DFT-PBE predicts that TaNbTe5 (Pm) (at 6 GPa) has a distance from tantalum to the furthest atom in its first coordination sphere of 2.786 Å and a (V − V_0)/V_0 of -12.93 %.
DFT-r2SCAN gives Y2TaNbO8 (C2, no. 5) (uniaxial [010] strain of +3%) a distance from tantalum to the furthest atom in its first coordination sphere of 1.936 Å and a mean transverse normal strain of -0.596 %.